Simulation summary

At the PBEsol level, AlZrC2 (aluminum zirconium carbide) (R-3m) shows a formation energy of -0.08 eV/atom.
According to PET-OMAD-S (machine-learned potential), NaLi2Y3S6 (C2/m) has a formation energy of -1.91 eV/atom.
At the r2SCAN level, the Ti-Ta-Cu compound TiTaCu2 (P-6m2) shows a formation energy of 0.23 eV/atom.
At the PBE level, ScInGaN3 (scandium indium gallium nitride) (P3m1) shows a formation energy of -0.49 eV/atom.